Calculated properties

| Crystal | Space group | Case | Theory | Result |
|---|---|---|---|---|
| Nb4As3Se | P-6m2 | spin-orbit: if heavy | phonons alone in r2SCAN, at 300 K | r2SCAN electron-phonon resistivity at 300 K, SOC-corrected where applicable 20.35 μΩ·cm; electron mean free path λ at 300 K (r2SCAN, with any SOC correction) 11.2 nm |
| Pd2AgCd | I4/mmm | spin-orbit: if heavy | phonons alone in r2SCAN, at 300 K | r2SCAN electron-phonon resistivity at 300 K, SOC-corrected where applicable 2.17 μΩ·cm; electron mean free path λ at 300 K (r2SCAN, with any SOC correction) 58.9 nm |
| V2Al2C | R-3m | spin-orbit: if heavy | phonons alone in r2SCAN, at 300 K | r2SCAN electron-phonon resistivity at 300 K, SOC-corrected where applicable 23.85 μΩ·cm; electron mean free path λ at 300 K (r2SCAN, with any SOC correction) 8.2 nm |
| Sc4SiSe3 | I4/mmm | spin-orbit: if heavy | phonons alone in r2SCAN, at 300 K | r2SCAN electron-phonon resistivity at 300 K, SOC-corrected where applicable 22.72 μΩ·cm; electron mean free path λ at 300 K (r2SCAN, with any SOC correction) 7.7 nm |
| Sc3SiSe2 | P-3m1, trigonal | spin-orbit: if heavy | phonons alone in r2SCAN, at 300 K | r2SCAN electron-phonon resistivity at 300 K, SOC-corrected where applicable 28.00 μΩ·cm; electron mean free path λ at 300 K (r2SCAN, with any SOC correction) 7.2 nm |
| CsAu3In6 | R-3m, rhombohedral | spin-orbit: if heavy | the Boltzmann equation for a metal (on r2SCAN's electron-phonon coupling, with PBEsol's spin-orbit correction) | r2SCAN electron-phonon resistivity at 300 K, SOC-corrected where applicable 23.93 μΩ·cm; ρph(300 K) along the most conductive axis 16.38 μΩ·cm; electrical resistivity anisotropy ratio (max/min) 18.96; electron mean free path λ at 300 K (r2SCAN, with any SOC correction) 10.1 nm; Drude relaxation time at 300 K (r2SCAN, with any spin-orbit correction) 12.0 fs; r2SCAN square-wire resistivity ρ (w = 8 nm, T = 300 K, any SOC correction included) 30.2 μΩ·cm |
| Cs2Au3Zn3 | R-3m, rhombohedral | spin-orbit: if heavy | the Boltzmann equation for a metal (on r2SCAN's electron-phonon coupling, with PBEsol's spin-orbit correction) | r2SCAN electron-phonon resistivity at 300 K, SOC-corrected where applicable 36.17 μΩ·cm; ρph(300 K) along the most conductive axis 24.78 μΩ·cm; electrical resistivity anisotropy ratio (max/min) 17.97; electron mean free path λ at 300 K (r2SCAN, with any SOC correction) 7.9 nm; Drude relaxation time at 300 K (r2SCAN, with any spin-orbit correction) 8.6 fs; r2SCAN square-wire resistivity ρ (w = 8 nm, T = 300 K, any SOC correction included) 40.0 μΩ·cm |
| chromium diboride (CrB2) | R-3m, rhombohedral | spin-orbit: if heavy | phonons alone in r2SCAN, at 300 K | r2SCAN electron-phonon resistivity at 300 K, SOC-corrected where applicable 12.34 μΩ·cm; electron mean free path λ at 300 K (r2SCAN, with any SOC correction) 9.2 nm |
| Pt6SbAsTe2 | R3m, rhombohedral | spin-orbit: if heavy | the Boltzmann equation for a metal (on r2SCAN's electron-phonon coupling, with PBEsol's spin-orbit correction) | r2SCAN electron-phonon resistivity at 300 K, SOC-corrected where applicable 23.37 μΩ·cm; electrical resistivity due to phonon scattering at 300 K in the direction of highest conductivity (r²SCAN plus any spin-orbit coupling correction) 16.59 μΩ·cm; resistivity anisotropy ρ_max/ρ_min (r2SCAN, with any spin-orbit correction) 7.70; electron mean free path λ at 300 K (r2SCAN, with any SOC correction) 7.9 nm; Drude relaxation time at 300 K (r2SCAN, with any spin-orbit correction) 12.2 fs; r2SCAN square-wire resistivity ρ (w = 8 nm, T = 300 K, any SOC correction included) 28.2 μΩ·cm |
| Mg3Ta3Au4 | P4/mmm, tetragonal | spin-orbit: if heavy | the Boltzmann equation for a metal (on r2SCAN's electron-phonon coupling, with PBEsol's spin-orbit correction) | r2SCAN electron-phonon resistivity at 300 K, SOC-corrected where applicable 26.62 μΩ·cm; ρph(300 K) along the most conductive axis 19.84 μΩ·cm; electrical resistivity anisotropy ratio (max/min) 4.23; electron mean free path λ at 300 K (r2SCAN, with any SOC correction) 6.0 nm; Drude relaxation time at 300 K (r2SCAN, with any spin-orbit correction) 7.9 fs; r2SCAN square-wire resistivity ρ (w = 8 nm, T = 300 K, any SOC correction included) 29.2 μΩ·cm |
| Lu2TlC | R-3m, rhombohedral | spin-orbit: if heavy | the Boltzmann equation for a metal (on r2SCAN's electron-phonon coupling, with PBEsol's spin-orbit correction) | r2SCAN electron-phonon resistivity at 300 K, SOC-corrected where applicable 31.99 μΩ·cm; ρph(300 K) along the most conductive axis 23.41 μΩ·cm; electrical resistivity anisotropy ratio (max/min) 5.12; electron mean free path λ at 300 K (r2SCAN, with any SOC correction) 11.8 nm; Drude relaxation time at 300 K (r2SCAN, with any spin-orbit correction) 17.6 fs; r2SCAN square-wire resistivity ρ (w = 8 nm, T = 300 K, any SOC correction included) 40.9 μΩ·cm |
| Nb3TcSi8 | C222 | spin-orbit: if heavy | phonons alone in r2SCAN, at 300 K | r2SCAN electron-phonon resistivity at 300 K, SOC-corrected where applicable 137.10 μΩ·cm; electron mean free path λ at 300 K (r2SCAN, with any SOC correction) 3.1 nm |